Q: What does LDA on r²SCAN+rVV10 geometries give for a free-standing (001) film of 6 cation layers cut from polar orthorhombic (Pca21) HfO2 (polar axis c, 1×2 cell, with 2 × (OH⁻ added on the positive face and H⁺ added on the negative face), doped with 1 Al for Hf and 1 interstitial H per 52 Å² cell, dopants in the outermost cation layer at the polarization's positive face) (remark: not checked against measurements)?
A: The Al solution energy with α-Al2O3 and H2O as reactants and monoclinic HfO2 as product is -1.022 eV per Al.